Computed values

The (100) surface of tetragonal Ag1 Pd2 Sc2 (space group #127) (14.7 Å film) was studied in HISS, where its electron work function equals 3.37 eV.
Nickel incorporated on the copper sublattice in tetragonal B2 Cu1 Rh5 Sc2 (space group #127) (1 in 4) was studied in r²SCAN+rVV10, where its ΔE_sub equals 0.36 eV.
Within r²SCAN+SOC, a neutral Sn interstitial in La2Rh4CuSn3 (space group P-4m2) (30-atom cell, from the pure elements) (remark: doubtful: it includes the strain energy of another functional's geometry) is found to have a formation energy E_f of 0.07 eV.
Within DFT-PBEsol, the (11-20) surface of rhombohedral Ag1 Bi1 Sr1 (space group #166) (10.0 Å film) is found to have a theoretical band gap E_g of 0.00 eV.
Within DFT-HSE06, monoclinic Be2 Cd1 S2 Se1 (space group #9) is found to have an average electron effective mass of 0.41 m0.
Within HSEsol, the (100) surface of tetragonal Ba1 Li2 Si1 Te4 (space group #121) (7.5 Å film) is found to have a theoretical E_g^dir of 2.438 eV.
Palladium incorporated on the germanium sublattice in orthorhombic MgGeN2 (1 in 8) was studied in DFT-HSE06, where its theoretical gap between the highest occupied and lowest unoccupied levels equals 1.465 eV, its total magnetic moment per cell equals 2 Bohr magnetons and its maximum spin magnetic moment on a single atom equals 0.790 Bohr magnetons.
The (001) surface of orthorhombic Li1 O1 (space group #62) (15.4 Å film) was studied in DFT-PBEsol, where its surface energy per unit area equals 0.96 J m⁻².
Within DFT-r2SCAN, scandium incorporated on the tungsten sublattice in a sheet of Se2 W1 (14.3% Sc) is found to have a geometric thickness (center to center of the outermost atoms) of 3.410 angstrom, an average distance from the impurity site to the 6 nearest atoms of 2.660 angstrom and a relative change in area per atom of 4.339 %.
The (010) surface of monoclinic As2 W1 (space group #12) (8.2 Å film) was studied in DFT-PBEsol, where its theoretical band gap E_g equals 0.00 eV.
K2CuO2 (space group I4/mmm) was studied in SevenNet-0 (machine-learned potential), where its lowest optical phonon frequency at Γ (imaginary shown as negative) equals 79.88 cm^-1.
Zirconium incorporated on the yttrium sublattice in rhombohedral Au4 Y1 Zn3 (space group #166) (1 in 4) was studied in DFT-r2SCAN, where its lattice parameter a equals 4.409 angstrom, its unit cell dimension c equals 25.25 angstrom, its average distance from the impurity site to the 14 nearest atoms equals 3.178 angstrom and its relative change in volume per atom equals -1.521 %.